Computed values

| Formula | Symmetry | System | Method | Range of the Al 2p3/2 binding energies over the sites in HSE06 [eV] |
|---|---|---|---|---|
| Na4Au3Al | #160 | element: Al | HSE06, with a core hole | 0.00 |